Task: estimate the r2SCAN result for the Cl_O substitution in the TiN(001)/amorphous HfO2/TiN(001) sandwich (2.4 Å from the electrode's outer plane at interface 1, at a site bonded to 2 Hf + 1 Ti, 8.6×10¹³ per cm²) (remark: one site in one model).
Answer: number of electrons the electrode gains from the defect, from Bader analysis 0.46, distance from the Cl atom to its nearest bonded neighbour, Hf 2.380 Å and Q_Bader(Cl) -0.72 e